Simulation summary

Mg2HfGeO6 (space group No. 146), R3 ordered phase, 23% dissimilar pairs; rMS-RPBEl (remark: doubtful: it includes the strain energy of another functional's geometry); formation energy per atom: -2.4 eV atom⁻¹
CdIn8 (space group No. 139); MS-B86bl (remark: doubtful: it includes the strain energy of another functional's geometry); formation energy per atom: 0.0 eV atom⁻¹
Li2MgF4 (space group No. 65); AM05; formation energy per atom: -3.2 eV atom⁻¹
Pb3Si4C2Ge5 (space group No. 160); rSCAN (remark: doubtful: it includes the strain energy of another functional's geometry); formation energy per atom: 0.6 eV atom⁻¹
Cu8Ge (space group No. 139); LDA (remark: doubtful: it includes the strain energy of another functional's geometry); formation energy per atom: 0.0 eV atom⁻¹
Ru4FeGa5 (space group No. 123); PET-OMat-S (machine-learned potential); formation energy per atom: -0.2 eV atom⁻¹
La2InSi2 (space group No. 12); MS0 (remark: doubtful: it includes the strain energy of another functional's geometry); formation energy per atom: -0.5 eV atom⁻¹
γ-Nb4N3; r2SCAN; formation energy per atom: -1.2 eV atom⁻¹